Computed values

[PBEsol] AuTlPb (F4̄3m, no. 216): logarithmic average phonon frequency ω_log = 5.3 meV, clean-limit London penetration depth = 35 nm, superconducting coherence length in the clean limit = 593 nm, superconducting gap variation over the Fermi surface = 9 %, λ × mean-squared phonon energy = 32 meV²
[PBEsol] AgPd₃O₃ (Pmm2, no. 25): logarithmic average phonon frequency ω_log = 16.5 meV, λ × mean-squared phonon energy = 235 meV²
[PBEsol] ThSi2-type BaGe2 (I41/amd): logarithmic average phonon frequency ω_log = 9.6 meV, clean-limit London penetration depth = 96 nm, superconducting coherence length in the clean limit = 71 nm, superconducting gap variation over the Fermi surface = 31 %, λ × mean-squared phonon energy = 114 meV²
[PBEsol] Ra₃Pd₂PtHg₃ (P6̄2m, no. 189): logarithmic average phonon frequency ω_log = 6.3 meV, λ × mean-squared phonon energy = 17 meV²
[PBEsol] SrAu₂Si₂ (P4/nmm, no. 129): logarithmic average phonon frequency ω_log = 12.4 meV, clean-limit London penetration depth = 46 nm, superconducting coherence length in the clean limit = 917 nm, λ × mean-squared phonon energy = 186 meV²
[PBEsol] Ba₂PdHg (Amm2, no. 38): logarithmic average phonon frequency ω_log = 5.7 meV, clean-limit London penetration depth = 74 nm, superconducting coherence length in the clean limit = 1238 nm, λ × mean-squared phonon energy = 24 meV²
[PBEsol] RaPdHgIn2 (I4mm): logarithmic average phonon frequency ω_log = 6.3 meV, clean-limit London penetration depth = 51 nm, superconducting coherence length in the clean limit = 364 nm, superconducting gap variation over the Fermi surface = 22 %, λ × mean-squared phonon energy = 44 meV²
[PBEsol] L10 ZrHg: logarithmic average phonon frequency ω_log = 11.5 meV, clean-limit London penetration depth = 42 nm, superconducting coherence length in the clean limit = 693 nm, λ × mean-squared phonon energy = 98 meV²
[PBEsol] Zr₆RuPb₂ (P6̄2m, no. 189): logarithmic average phonon frequency ω_log = 11.7 meV, clean-limit London penetration depth = 76 nm, superconducting coherence length in the clean limit = 32 nm, superconducting gap variation over the Fermi surface = 38 %, λ × mean-squared phonon energy = 176 meV²
[PBEsol] CaRh3B2 (P6/mmm): logarithmic average phonon frequency ω_log = 25.4 meV, λ × mean-squared phonon energy = 199 meV²
[PBEsol] Ca4Cu3H12 (Im-3m): logarithmic average phonon frequency ω_log = 52.4 meV, clean-limit London penetration depth = 69 nm, superconducting coherence length in the clean limit = 1228 nm, λ × mean-squared phonon energy = 2323 meV²
[PBEsol] rock-salt LuBi (Fm-3m): logarithmic average phonon frequency ω_log = 10.1 meV, λ × mean-squared phonon energy = 19 meV²
[PBEsol] LiTc2B2 (P4/mbm): logarithmic average phonon frequency ω_log = 36.2 meV, λ × mean-squared phonon energy = 592 meV²
[PBEsol] RhH₂ (P6₃mc, no. 186): logarithmic average phonon frequency ω_log = 23.4 meV, clean-limit London penetration depth = 41 nm, superconducting coherence length in the clean limit = 4219 nm, λ × mean-squared phonon energy = 1565 meV²
[PBEsol] AcSiH (Cmcm, no. 63): logarithmic average phonon frequency ω_log = 23.6 meV, λ × mean-squared phonon energy = 505 meV²
[PBEsol] Hf₂TcH (I4̄m2, no. 119): logarithmic average phonon frequency ω_log = 15.6 meV, clean-limit London penetration depth = 70 nm, superconducting coherence length in the clean limit = 343 nm, λ × mean-squared phonon energy = 361 meV², superconducting thermodynamic critical field Bc at T = 0 K = 11 mT